Computed values

Within transition-state theory on RPBE with PBEsol's prefactor, a Zn monomer on Rh(110) (remark: the same calculation in r2SCAN+rVV10 missed its lab check on barriers; the prefactor is assumed, and may be tenfold off) is found to have a rate per path of exchange with a surface atom (25 °C) of 0.062 s⁻¹, a rate per path of exchange with a surface atom (100 °C) of 33 s⁻¹, a rate per path of exchange with a surface atom (250 °C) of 41000 s⁻¹ and a rate per path of exchange with a surface atom (400 °C) of 2.2e+06 s⁻¹.

an isolated Cu adatom on Au(111) under 1.5% biaxial tensile strain was studied in transition-state theory on RPBE with r2SCAN+rVV10's prefactor (remark: not checked against measurements; the prefactor is assumed, and may be tenfold off), where its rate per path of exchange with a surface atom (25 °C) equals 76000 s⁻¹, its rate per path of exchange with a surface atom (100 °C) equals 2.5e+06 s⁻¹, its rate per path of exchange with a surface atom (250 °C) equals 1.4e+08 s⁻¹ and its rate per path of exchange with a surface atom (400 °C) equals 1.3e+09 s⁻¹.

Within transition-state theory on r2SCAN+rVV10, a single Zn adatom on Cu(100) (remark: this method missed its lab check on barriers; the prefactor is assumed, and may be tenfold off) is found to have a rate per path of exchange with a surface atom (25 °C) of 0.00094 s⁻¹, a rate per path of exchange with a surface atom (100 °C) of 1.3 s⁻¹, a rate per path of exchange with a surface atom (250 °C) of 4800 s⁻¹ and a rate per path of exchange with a surface atom (400 °C) of 460000 s⁻¹.

Within transition-state theory on r2SCAN+rVV10, an Al self-adatom on Al(111) with 25 at.% W in the outermost layer (remark: not checked against measurements; the added element's arrangement is assumed; the prefactor is assumed, and may be tenfold off; only a scale, as the barrier is under 3 kT) is found to have a rate per path of exchange with a surface atom (400 °C) of 3.6e+11 s⁻¹.

an Ag monomer on Fe(100) was studied in transition-state theory on r2SCAN+rVV10 with RPBE's prefactor (remark: this method missed its lab check on barriers; the prefactor is assumed, and may be tenfold off), where its rate per path of exchange with a surface atom (25 °C) equals 3.7e-06 s⁻¹, its rate per path of exchange with a surface atom (100 °C) equals 0.013 s⁻¹, its rate per path of exchange with a surface atom (250 °C) equals 150 s⁻¹ and its rate per path of exchange with a surface atom (400 °C) equals 26000 s⁻¹.

Within transition-state theory on RPBE with PBEsol's prefactor, a Ta monomer on Ir(110) (remark: the same calculation in r2SCAN+rVV10 missed its lab check on barriers; the prefactor is assumed, and may be tenfold off) is found to have a rate per path of exchange with a surface atom (25 °C) of 0.065 s⁻¹, a rate per path of exchange with a surface atom (100 °C) of 32 s⁻¹, a rate per path of exchange with a surface atom (250 °C) of 37000 s⁻¹ and a rate per path of exchange with a surface atom (400 °C) of 1.8e+06 s⁻¹.

Within transition-state theory on RPBE with PBEsol's prefactor, a single Cu adatom on Ta(110) with 0.25 ML Cr substituted into the top layer (remark: not checked against measurements; the added element's arrangement is assumed; the prefactor is assumed, and may be tenfold off) is found to have a rate per path of exchange with a surface atom (25 °C) of 3.4e-13 s⁻¹, a rate per path of exchange with a surface atom (100 °C) of 3.2e-08 s⁻¹, a rate per path of exchange with a surface atom (250 °C) of 0.015 s⁻¹ and a rate per path of exchange with a surface atom (400 °C) of 21 s⁻¹.

a single W adatom on one pseudomorphic layer of Ru grown on Pt(111) was studied in transition-state theory on PBEsol (remark: not checked against measurements; the adatom is metastable, as it's lower once it enters or rearranges the surface; the added element's arrangement is assumed; the prefactor is assumed, and may be tenfold off), where its rate per path of exchange with a surface atom (25 °C) equals 0.060 s⁻¹, its rate per path of exchange with a surface atom (100 °C) equals 49 s⁻¹, its rate per path of exchange with a surface atom (250 °C) equals 110000 s⁻¹ and its rate per path of exchange with a surface atom (400 °C) equals 8.7e+06 s⁻¹.